Calculated properties

Hg4Zn2S3Te3 (P3m1, no. 156), P = 4.5 GPa; PET-MAD-S 1.6 (machine-learned potential); volume: 26.2 Å^3/atom
Ti2CrMo (P4/mmm); r2SCAN; density ρ: 6.525 g/cm^3; average distance from each atom to its closest neighbor: 2.721 Å; unit-cell parameter a: 4.444 Å; unit-cell parameter c: 3.141 Å; average distance from the Ti site to its 8 nearest neighbors: 2.721 Å
La2Ir5PtCd (Cm, no. 8), P = 5 GPa; BEEF-vdW; calculated E_g: 0.00 eV
Zr3S4Te2 (P3m1, no. 156); MS0 (remark: doubtful: it includes the strain energy of another functional's geometry); heat of formation: -1.43 eV atom⁻¹